Computed values

## W(110) deposited on TiSi2(010) (C49 type)
r²SCAN+rVV10 results
spacing: 1.93 Å

## tetragonal MoSi2(001)/tetragonal Nb3Si2(100)
r²SCAN+rVV10 results
work of separation: 3.62 J/m²
shortest distance across: 2.39 Å
contact potential: 1.20 eV

## α-Ga(111)/orthorhombic BaGeO3(001)
r²SCAN+rVV10 results
remark: this method failed a lab check: work of separation
work of separation: 0.81 J/m²

## ScSi on H-terminated diamond(111)
r²SCAN with HSE06 band edges results
remark: this method failed its lab check
electron barrier: 4.42 eV
hole barrier: 0.88 eV

## MoSi2N4 monolayer/Ta2Se interface
r²SCAN+rVV10 with HSE06 band edges results
remark: this method failed a lab check: a barrier's change between two contacts, against spectra
electron barrier: 0.254 eV
hole barrier: 2.123 eV

## hexagonal MoSe2(0001)/palmierite-type Ba3P2O8(0001)
r²SCAN+rVV10 results
work of separation: 0.33 J/m²
shortest distance across: 3.61 Å
interface dipole: 0.36 eV

## Ga on 3C-SiC(001)
r2SCAN meta-GGA results
interface energy: 1.48 J/m²

## α-SnWO4(010)/rhombohedral MgTiO3(01-12)
r²SCAN+rVV10 results
work of separation: 0.70 J/m²
shortest distance across: 2.20 Å
interface dipole: 0.52 eV

## tetragonal Fe2B(001) contact to cubic RuGe(100)
r²SCAN+rVV10 with HSE06 band edges results
remark: this method failed a lab check: a barrier's change between two metals on one substrate
electron barrier: 0.30 eV
hole barrier: 0.25 eV

## β′-NbRu(101)/cubic AlP(110)
r²SCAN+rVV10 results
shortest distance across: 2.43 Å
interface dipole: 0.17 eV

## film of CoSi on Si(111)
r²SCAN with HSE06 band edges results
electron barrier: 0.52 eV
hole barrier: 0.60 eV
observed: CoSi on Si: Schottky barrier for electrons = 0.68 eV (n-type, approximate value), Schottky barrier for holes = 0.38 eV (p-type)

## film of V3Si on ZnS(110)
r²SCAN with HSE06 band edges results
remark: this method failed a lab check: a barrier's change between two contacts on one III–V crystal; this method failed a lab check: a barrier's change between two nitrides or other such compounds on Si or Ge
electron barrier: 1.98 eV
hole barrier: 1.37 eV

## film of VCoSi on In2AsP(110)
r²SCAN with HSE06 band edges results
remark: this method failed its lab check
electron barrier: -0.06 eV
hole barrier: 0.81 eV

## Pm-3m ZrRh3(100) on P4mm BaTiO3(100)
r²SCAN+rVV10 results
shortest distance across: 2.06 Å
interface dipole: 0.12 eV

## cubic Co2MnSi(110)/orthorhombic Sc2Te3(001)
r²SCAN+rVV10 results
remark: this method failed a lab check: work of separation
work of separation: 1.90 J/m²

## cubic AlP(110)/M'-GdTaO4(001)
r²SCAN+rVV10 with HSE06 band edges results
remark: 4f levels left out
valence offset (film less substrate): 3.23 eV
conduction offset (film less substrate): -0.10 eV